First-principles data

- Ac2FeInO6 (C2/m): r2SCAN+U calculated band gap 2.5 eV
- CaV2B6 (Immm): r2SCAN mean Bader charge (Ca) 1.35 e, mean Bader charge (V) 1.25 e, mean Bader charge (B) -0.64 e
- Hf2Co (Pnma): r2SCAN nearest neighbours (Hf–Co) 2.49 Å
- RbCaICl2 (P4/mmm): r2SCAN+rVV10 mean Bader charge (Rb) 0.88 e, mean Bader charge (Ca) 1.57 e, mean Bader charge (I) -0.78 e, mean Bader charge (Cl) -0.84 e
- Zr2S3 (R-3): r2SCAN width of hyperbolic range 0.00 eV, mean interband ε2 from 800 to 2500 nm 18
- Cs2CeBr2Cl4 (I4/mmm): r2SCAN+rVV10 energy above hull 7 meV/atom, cohesive energy 3.85 eV/atom, density 3.86 g/cm³
- Ba2Ag2Sn (C2/c): r2SCAN states at the Fermi level per eV per atom of its element (Ba 5d) 0.14, states at the Fermi level per eV per atom of its element (Ag 4d) 0.008, states at the Fermi level per eV per atom of its element (Sn 5s) 0.010, states at the Fermi level per eV per atom of its element (Sn 5p) 0.073
- CsYPuBr6 (P-31c): r2SCAN+U electrons per atom (filled shells, Pu 5f) 6.0, band centre from the valence band top (filled shells, Pu 5f) -0.35 eV, electrons per atom (filled shells, Br 4p) 5.4, band centre from the valence band top (filled shells, Br 4p) -4.96 eV
- Ba2Au3Bi5 (Ibam): r2SCAN+rVV10 states at the Fermi level per eV per atom of its element (Ba 5d) 0.36, states at the Fermi level per eV per atom of its element (Au 5d) 0.12, states at the Fermi level per eV per atom of its element (Bi 6s) 0.037, states at the Fermi level per eV per atom of its element (Bi 6p) 0.60
- CDW phase of 1T-titanium diselenide: r2SCAN+rVV10 nearest neighbours (Ti–Se) 2.50 Å
- SrCm2F8 (C2/m): r2SCAN distance to the next conduction band of its spin 0.00 eV, hole mass 28 m_e, hole density of states mass 21 m_e, effective density of valence states at 300 K 2.4e+21 per cm³, distance to the next valence band of its spin 0.00 eV
- HfCuGe2 (P4/nmm): r2SCAN electrons per atom (filled shells, Ge 4p) 2.9, band centre from the Fermi level (filled shells, Ge 4p) -3.35 eV
- NaAgBrCl (P-6m2): r2SCAN+rVV10 formation energy -1.2 eV/atom
- Li2PbTiCl8 (P-1): r2SCAN+rVV10 shifted to the HSE06 gap refractive index at 589 nm (at 32° from b) 1.99, refractive index at 589 nm (at 30° from a) 2.16, refractive index at 589 nm (at 6° from c) 2.42
- Ta2NbC2 (C2/c): r2SCAN formation energy -0.7 eV/atom
- CsFe2Cl8 (C2/m): r2SCAN+U+rVV10 nearest neighbours (Fe–Cl) 2.17 Å, nearest neighbours (Cs–Cl) 3.50 Å